First-principles data

Within r²SCAN+D3(BJ), LiHgBr3 [No. 12] (under biaxial strain of -0.5% in the (001) plane) is found to have a unit cell dimension a of 13.34 angstrom, a b-axis lattice constant of 3.945 angstrom, a length of lattice vector c of 10.92 angstrom, a theoretical density of 5.172 g/cm³, an average distance from each atom to its closest neighbor of 2.598 angstrom and a shortest Li–neighbor distance in the first coordination shell of 2.594 angstrom.
AlPS3Se [No. 1] was studied in r2SCAN, where its unit cell dimension a equals 5.640 angstrom, its b-axis lattice constant equals 5.745 angstrom, its length of lattice vector c equals 5.917 angstrom, its theoretical density equals 2.705 g/cm³, its average distance from each atom to its closest neighbor equals 2.119 angstrom and its shortest Al–neighbor distance in the first coordination shell equals 2.276 angstrom.